Formula	Space group	System	Method	Result
orthorhombic AlB2N2P	Imm2, #44	neutral P monovacancy, 30 atoms/cell	GGA-PBEsol	largest shift of a host atom 0.463 Å
tetragonal HfZrGe2O8	I-4m2, #119	-	GGA-PBE	hole mass (harmonic mean over directions) 2.333 m_e
(0 1 0)-oriented monoclinic Sc4AlInN6 surface	C2/m, #12	9.4 Å slab	r²SCAN	surface energy 2.7 J/m2
(0 0 1)-oriented monoclinic Hg2P3Cl surface	C2/c, #15	7.5 Å slab	GGA-PBEsol	ionization potential 5.3 eV